Simulation summary

TaAs (No. 109), freestanding 1.17 nm (001) film, 8 atomic layers, unlike faces with the top one Ta-terminated, with 8.4 N atoms/nm² adsorbed in an ordered layer on the top face, 300 K, current along the less conductive in-plane <100> axis | DFT-r2SCAN (remark: not checked against measurements) | conductance per unit width in the ballistic limit: 4.97 G₀/nm | G$_{ballistic}$/A: 0.328 ×10¹⁵ S/m² | bulk-normalized ballistic conductance per area: 8.04 | conductivity relative to bulk at the same constant relaxation time: 5.58
CO adsorbed on silicon-terminated IrSi(011) (lattice axes b < a < c) with a precoverage of 2.5 Cl per nm², 1.57 nm² cell | rev-vdW-DF2 | net Bader charge of the adsorbate: -0.21 e | adsorption-induced work function change: 0.08 eV | largest harmonic frequency of the adsorbed species: 1847 cm⁻¹
an extra Au atom in amorphous NbN, relaxed from the largest voids, mean over sites | RPBE on r2SCAN geometries (remark: not checked against measurements; a learned potential made the glass; the glass settled further at some sites) | E$_{sol}$ (ref. bulk Au): 1.61 eV
a-InGaZnO (In:Ga:Zn = 1:4:1), O atom (bonded to 2 Ga; 3.53 Å from the defect) at interstitial H (charge -1; as a hydroxyl; nearest metals Ga at 2.4 Å, In at 2.7 Å, Ga at 3.0 Å, Ga at 3.3 Å and Ga at 3.4 Å) | HSE06 on r2SCAN geometries (remark: such values missed their lab check; a learned potential made the glass; metals trap two of the electrons, and in HSE06 such forms are almost never as stable as charge +1; includes a lasting rearrangement of the glass) | ¹⁷O NMR quadrupolar coupling parameter C_Q: -5.57 MHz
α-Al2O3 (R-3c), interstitial Ag, net spin 1 μB at charge 0 and 0 μB at charge -1, in a metastable form at charge 0 | DFT-r2SCAN (remark: one charge is never the lowest (negative U); this method missed its lab check) | (−/0) acceptor level above the valence band: 5.51 eV | (−/0) acceptor level below the conduction band: 1.64 eV
subsurface nitrogen occupying an interstitial position in Ti(0001), 1.9 N atoms/nm², most stable site 2.15 to 4.3 Å deep | RPBE on rescaled rev-vdW-DF2 geometries (remark: the same calculation in rev-vdW-DF2 missed its lab check on pure metals; magnetic, but relaxed without spin) | energy of absorption per N atom from NH$_{3}$ gas with release of 3/2 H$_{2}$ gas (negative if exothermic): -2.63 eV | E$_{rel}$ with respect to N_ads: -0.98 eV
isolated Zn adatom on Fe(100) | RPBE | adatom–surface-atom exchange energy: 0.139 eV
4H-SiC (P63mc), F on C's site next to interstitial O, 4H polytype, charge 0, Cs symmetry, atom: the defect's O, with 2 Si as neighbours | DFT-r2SCAN | ∠(Si–O–Si): 147 °
luzonite-type Ga$_{0.75}$Al$_{0.25}$As, substitutional Sb on the As site (Sb$_{As}$), an ordered alloy, with the pure elements as reservoirs | DFT-HSE06 (remark: not checked against measurements) | formation energy (E$_{F}$ = E$_{g}$/2): 0.74 eV | most stable charge state with the Fermi level at midgap: 0.00 e | formation energy in the 0 charge state with the Fermi level at the valence band maximum: 0.74 eV
aqueous cleavage of the Ge-Si bond of GeH2-Si on an edge of a ten-atom cage cut from silicon and capped with H, as on a (100) face, with Si elsewhere (a cluster model of SiGe) by F⁻, 3 further explicit waters, etchant at 1 mol/L, direct path with no adduct | ωB97M-V/SMD//B3LYP-D4 (remark: this method missed its lab check) | ΔE$_{el}$(separated reactants → reactant complex): -27.0 kJ mol⁻¹ | electronic energy of the first transition state relative to the separated reactants (Ge-F forms, Ge-O forms and Ge-Si breaks): 94.7 kJ/mol | ΔE$_{el}$(INT, bond cleaved, new group on the central atom) vs. separated reactants: 79.9 kJ mol⁻¹ | electronic energy ΔE$_{el}$ of the second TS (H transfer with rupture of the Ge–F bond) referenced to the infinitely separated reactants: 107.9 kJ mol⁻¹ | electronic energy change from the isolated reactants to the product complex: 14.4 kJ mol⁻¹
Ir(111)-(2×2) with 0.25 ML of O in fcc sites, surface O atom (bonded to Ir, and to Ti of the adsorbate; 0.7 Å above the adsorbate-free surface's top heavy atom) beside intact adsorbed TiF4, coverage 0.98 per nm² | r2SCAN on r2SCAN+rVV10 geometries (remark: partly dissociated, with a bond stretched by over 18%; a bond of the surface opens) | Q$_{Bader}$ of O (ground state): -0.93 e | net Bader charge of the core-ionized oxygen atom, core-hole charge included: -0.65 e
amorphous SiO$_{2}$/amorphous InGaZnO$_{4}$ heterostructure, O atom (bonded to 1 H at 0.98 Å, 2 Zn at 2.04 to 2.06 Å and 1 In at 2.22 Å; bonded to the added H; 5.1 Å into the amorphous InGaZnO4 from the other interface) at an O vacancy with added 2 H (charge +4; 6.0 Å into the amorphous InGaZnO4 from the interface) in a stack | HSE06 ΔSCF (remark: atoms' shifts narrowly missed their lab check; one small model of the interface; includes a wider rearrangement of the stack; an unsure alignment; the passivant doesn't stay bonded at the defect) | change in the same atom's O 1s binding energy on introducing the defect: 2.47 eV